Simulation summary

Compound & System & Theory & Remark & Total electron impact ionisation cross-section at 100 eV [Å²] & Total electron impact ionisation cross-section at 200 eV [Å²] & Total electron impact ionisation cross-section at 500 eV [Å²] & Total electron impact ionisation cross-section at 1000 eV [Å²] \\
\hline
gaseous Si(nPr)F3 & name: trifluoro(propyl)silane & binary-encounter-Bethe (BEB) theory on Hartree-Fock orbitals with an ωB97M-V threshold & not checked against measurements & 12.2 & 10.4 & 6.48 & 4.03 \\